LAK run on TiSe (space group Pnma, orthorhombic), -3.6% biaxial strain in the (001) plane, other dimensions held finished: electronic density of states near the Fermi level (within about 0.2 eV) = 0.457 states/eV per atom
AM05 run on Re5In (space group Cmmm, orthorhombic) finished: electronic density of states near the Fermi level (within about 0.2 eV) = 0.991 states/eV per atom
TASK run on WVS4 (space group R3m) finished: electronic density of states near the Fermi level (within about 0.2 eV) = 0.153 states/eV per atom, spin polarisation near the Fermi level = -50.51 %, maximum site-projected spin moment = 1.181 μB
TPSS run on Y3Tl (space group Pm-3m, cubic) finished: electronic density of states near the Fermi level (within about 0.2 eV) = 1.482 states/eV per atom, ⟨v_F⟩ = 2.324 10⁵ m/s
DFT (r2SCAN) run on Pb2SnZnSe4 (space group P4/mmm, tetragonal), on the lattice of Pb2SnZnS4 finished: electronic density of states near the Fermi level (within about 0.2 eV) = 0.069 states/eV per atom
DFT (PBEsol) run on Au2HgSnS2Te2 (space group Fmm2) finished: electronic density of states near the Fermi level (within about 0.2 eV) = 0.173 states/eV per atom
DFT (PBEsol) run on MgScAl6 (space group P4/mmm, tetragonal) finished: electronic density of states near the Fermi level (within about 0.2 eV) = 0.408 states/eV per atom, VRH shear modulus G = 52.53 GPa, Young's modulus E in the Hill approximation = 129.5 GPa, C11 = 151.7 GPa, C12 = 42.28 GPa, C13 = 47.40 GPa
DFT (PBEsol) run on Ga4PBi3 (space group R3m) finished: electronic density of states near the Fermi level (within about 0.2 eV) = 0.115 states/eV per atom
WC run on MoCu3Al6 (space group P3m1, trigonal) finished: electronic density of states near the Fermi level (within about 0.2 eV) = 0.362 states/eV per atom
DFT-LDA run on Ti5WCo4 (space group P4/mmm) finished: electronic density of states near the Fermi level (within about 0.2 eV) = 1.056 states/eV per atom
rev-vdW-DF2 run on 3R-TaSe2, at 6 GPa finished: electronic density of states near the Fermi level (within about 0.2 eV) = 0.776 states/eV per atom, ⟨v_F⟩ = 2.897 10⁵ m/s
DFT (r2SCAN) run on CaIn (space group Pm-3m) finished: electronic density of states near the Fermi level (within about 0.2 eV) = 0.446 states/eV per atom, ⟨v_F⟩ = 9.597 10⁵ m/s, VRH shear modulus G = 21.04 GPa, Young's modulus E in the Hill approximation = 53.14 GPa, C11 = 48.01 GPa, C12 = 31.99 GPa